Calculated properties

SrNbO3 in I4/mcm, (100) surface, 5.7 Å film | r2SCAN meta-GGA | work function: 2.79 eV
CsCl-type ScZn(110) slab, 11.7 Å thick | DFT (PBEsol) | work function: 3.91 eV
Ti2Pd5(001) slab in C2/c, No. 15, 7.1 Å thick | HSE06 hybrid DFT | work function: 4.02 eV
La3Zn2Ga(100) slab in Cmmm, No. 65, 5.2 Å thick | HSE06 hybrid DFT | work function: 2.74 eV